{"formula": "tetragonal RhCo₆", "sg": "I4/mmm, #139", "xc": "DFT-PBEsol", "length of lattice vector a [Å]": 2.520, "length of lattice vector c [Å]": 24.18}
{"formula": "trigonal GaAlP₂", "sg": "P3m1, #156", "case": "neutral V_P (next to 3 Al and 1 Ga), 36-atom cell, from the pure elements", "xc": "DFT-r2SCAN", "formation energy E_f [eV]": 4.44}
{"formula": "ZrMo2O8", "sg": "P-3m1", "xc": "HSE06+BSE", "binding energy of the first direct exciton [eV]": 1.263, "lowest optically allowed excitonic transition energy [eV]": 3.687, "n_BSE(589 nm)": 2.099}
{"formula": "tetragonal CrPd₂Au", "sg": "P4/mmm, #123", "case": "neutral V_Cr, 32-atom cell", "xc": "BEEF-vdW", "N(E) within ~0.4 eV of EF [states/eV per atom]": 0.995, "spin polarization near the Fermi level [%]": 54.18, "total spin moment per cell [Bohr magnetons]": 24.6, "largest atomic spin magnetic moment [Bohr magnetons]": 3.441}